Simulation summary

Calculations on a recoiling Mo atom in MoS2 (molybdenum disulphide) (2H polytype, bonded to 6 S, 150-atom cell at 0 K, r2SCAN+rVV10 lattice, recoil about 3° off [10-10] and 65° from a bonded neighbour, impact parameter 1.4 Å to the Mo atom 2.8 Å ahead, single trajectory at 51.4 eV recoil energy) with r2SCAN molecular dynamics yield a potential energy over the perfect crystal's (at 763.47 fs) of 21.81 eV and a potential energy over the perfect crystal's (at 1144.77 fs) of 18.66 eV.
With HSE06 on r2SCAN geometries, we obtain for a recoiling W atom in WSe2 (tungsten diselenide) (2H polytype, coordinated by 6 Se, 150-atom supercell, T = 0 K, r2SCAN+rVV10 lattice parameters, recoil direction about 3° from [0001] and 48° from the direction to a bonded neighbor, impact parameter 0.2 Å with the Se atom 4.9 Å ahead, single trajectory at a recoil energy of 17.2 eV) (remark: not checked against measurements) a potential energy over the perfect crystal's (at the trajectory's highest frame) of 14.62 eV.